[HSE] Ag2GeSTe2 [P3m1]: density of states within about 0.2 eV of the Fermi energy = 0.580 states/eV per atom
[r2SCAN+SOC] ordered Ta0.5Nb0.5W3 [Cmmm]: density of states within about 0.2 eV of the Fermi energy = 0.352 states/eV per atom
[MS1] Ta2VC2 [R-3m]: density of states within about 0.2 eV of the Fermi energy = 0.367 states/eV per atom
[HSE] Y2Ga2Se [R-3m]: density of states within about 0.2 eV of the Fermi energy = 0.182 states/eV per atom